DFT results

ordered In0.4Al0.6As0.2Sb0.8 (R3m) was studied in DFT-HSE06 (remark: without LO-TO splitting), where its highest optical phonon frequency at Γ equals 333 cm⁻¹. Within DFT-PBEsol, Ta2Co3Cu (R-3m) (+4.5% shear strain between [0001] and [1-100]) is found to have a lowest optical phonon frequency at Γ (imaginary shown as negative) of -86.22 cm⁻¹. ordered Sc0.5Ga0.5N (P2/m) ((100) biaxial strain, ε∥ = +2.4%, ε⊥ = 0) was studied in LAK, where its calculated minimum vertical band gap equals 1.871 eV. ordered Ba0.5Sr0.5AlGaO4 (P-3) was studied in DFT (LDA), where its effective mass of electrons equals 0.38 m_e.